[r2SCAN+rVV10] OsBi₂₄Sb₇S₄₈ in P1, (111)-oriented surface: surface formation energy = 0.31 J m-2
[r2SCAN+U+rVV10] Cu2MgO4 in I41/amd, (105) surface (remark: may be polar): surface formation energy = 1.21 J m-2
[r²SCAN] Ti₅HfN₅ in C2/m, (010)-oriented surface: surface formation energy = 1.63 J m-2
[r²SCAN] AlPt₂Mg in P4/mmm, (110)-oriented surface: surface formation energy = 1.53 J m-2